Simulation summary

Q: What does the bands' velocities (r²SCAN, with PBEsol's spin-orbit correction) give for CTaV2 [Cmcm]?
A: The Drude plasma energy at the r2SCAN level, with any correction for the spin-orbit interaction is 3.90 eV.

Task: estimate the the bands' velocities (r²SCAN, with PBEsol's spin-orbit correction) result for Sc3SbTe2 [Immm].
Answer: Drude plasma energy at the r2SCAN level, with any correction for the spin-orbit interaction 4.11 eV

Q: What does the bands' velocities (r²SCAN, with PBEsol's spin-orbit correction) give for Zr3PbO [Cmcm]?
A: The Drude plasma energy at the r2SCAN level, with any correction for the spin-orbit interaction is 2.89 eV.

Task: estimate the the bands' velocities (r²SCAN, with PBEsol's spin-orbit correction) result for Th2Cu5Al5 [Pmmm].
Answer: Drude plasma energy at the r2SCAN level, with any correction for the spin-orbit interaction 3.62 eV